Within r2SCAN meta-GGA, InGa₂BSb₄ in R3m, No. 160 (pressurized to 4 GPa) is found to have a lattice constant a of 4.161 Å, a unit-cell edge length c of 41.56 Å, a mass per unit volume of 6.013 g/cm^3, an average nearest-neighbor distance ⟨d_NN⟩ of 2.497 Å, a d_min(In–first shell) of 2.690 Å and a longest In–X distance (X = first-shell neighbor) of 2.745 Å.